Calculated properties

rVV10 gives Ge4H6Cl10Si4 (P-1) (remark: without LO-TO splitting) a highest-frequency Γ mode without LO–TO splitting of 2076 cm⁻¹.